We ran r2SCAN on the Σ7(123) grain boundary of Mo with one C atom added in cavity no. 1 and found that its segregation energy per defect is -1.75 eV, its E_GB is 0.51 J/m², its GB expansion e_GB is 0.339 Å and its area-specific resistance is 0.891 fΩ m².
When a Σ11(332) grain boundary in W with substitutional F at the loose site and substitutional H at the tight site is calculated with r²SCAN (on a learned potential's structure, mesh ang: 32), the segregation energy per defect is -1.17 eV.
We ran r2SCAN on a Σ11(332) grain boundary in iridium with chlorine replacing the host atoms at the most spacious and most crowded sites and found that its segregation energy per defect is -2.71 eV, its GB expansion e_GB is 1.34 Å and its area-specific resistance is 0.791 fΩ m².
When W Σ5(100) twist GB + C_i (site 2) is calculated with r²SCAN (on a learned potential's structure, mesh ang: 32), the segregation energy per defect is -3.68 eV and the E_GB is 1.90 J/m².